First-principles data

compound  case  functional  mean transverse (lateral) stress at maximum normal stress, positive in tension [GPa]
a perfect crystal of hcp Ru  pulled normal to (30-31) at 0 K with the lateral lattice held and no shear, in its smallest cell, which allows no slip  r2SCAN meta-GGA  22.3